[r2SCAN+rVV10] trigonal Ni2In3 (0001) on top of rhombohedral KNdTe2 (0001): minimum distance across the interface d_min = 3.33 Å, potential step due to the interface dipole = 3.31 eV
[r2SCAN+rVV10] monoclinic NbSe3 (001) on top of orthorhombic Sc2Te3 (001): minimum distance across the interface d_min = 2.65 Å, potential step due to the interface dipole = -0.0351 eV
[r2SCAN+rVV10] Fm-3m NbN(100) on P-3m1 Ge2Sb2Te5(0001): minimum distance across the interface d_min = 3.07 Å, potential step due to the interface dipole = -0.872 eV
[r2SCAN+rVV10] cubic CoSi2 (110) on top of monoclinic LuTaO4 (010): minimum distance across the interface d_min = 1.78 Å, potential step due to the interface dipole = 1.09 eV
[r2SCAN+rVV10] tetragonal Ta5Ge3 (110) on top of cubic BN (110): minimum distance across the interface d_min = 1.92 Å, potential step due to the interface dipole = -0.946 eV
[r2SCAN+rVV10] cubic Nb3Pt (110) on top of cubic InSb (110): minimum distance across the interface d_min = 2.71 Å, potential step due to the interface dipole = -0.327 eV
[r2SCAN+rVV10] cubic Al (110) on top of cubic NbFeSb (110): minimum distance across the interface d_min = 2.30 Å, potential step due to the interface dipole = 0.171 eV
[r2SCAN+rVV10] hexagonal Pt2B (10-10) on top of monoclinic ScAl3N4 (010) [wurtzite (11-20)]: minimum distance across the interface d_min = 1.43 Å, potential step due to the interface dipole = 2.14 eV
[r2SCAN+rVV10] TiSi2 (021) (Cmcm) on top of cubic GaP (110): minimum distance across the interface d_min = 2.22 Å, potential step due to the interface dipole = 0.333 eV
[r2SCAN+rVV10] Fm-3m Fe3Al(100) on Fm-3m CoO(100): minimum distance across the interface d_min = 1.89 Å, potential step due to the interface dipole = 0.228 eV
[r2SCAN+rVV10] cubic Pt (111) on top of rhombohedral KBiS2 (10-14): minimum distance across the interface d_min = 2.28 Å, potential step due to the interface dipole = 2.35 eV
[r2SCAN+rVV10] cubic Fe3Al (110) on top of tetragonal TaAs (001): minimum distance across the interface d_min = 2.46 Å, Φ(Fe3Al) − Φ(TaAs) = 0.503 eV
[r2SCAN+rVV10] cubic LaRh2 (110) on top of orthorhombic Ba2ZnBi2 (011): minimum distance across the interface d_min = 2.53 Å, potential step due to the interface dipole = 0.246 eV
[r2SCAN+rVV10] P6322 Ni3N(10-11) on P63/mmc MoSe2(0001): minimum distance across the interface d_min = 2.15 Å, potential step due to the interface dipole = -0.0386 eV
[r2SCAN+rVV10] Fd-3m LaMg2(110) on P-4m2 CdZnTe2(112) [zincblende (110)]: minimum distance across the interface d_min = 2.63 Å, potential step due to the interface dipole = -1.05 eV
[r2SCAN+rVV10] cubic Cu (100) on top of cubic HoN (100): minimum distance across the interface d_min = 2.04 Å, potential step due to the interface dipole = 1.65 eV